First-principles data

At the r2SCAN+rVV10 level, beta-BiAsO4 shows a crystal density of 7.68 g cm⁻³, a decomposition energy ΔEd (compound minus competing phases) of -147 meV atom⁻¹ and a cohesive energy per atom of 4.33 eV/atom. As measured, it has a density of 7.64 g/cm³ (tetrarooseveltite, scheelite type, from X-ray cell).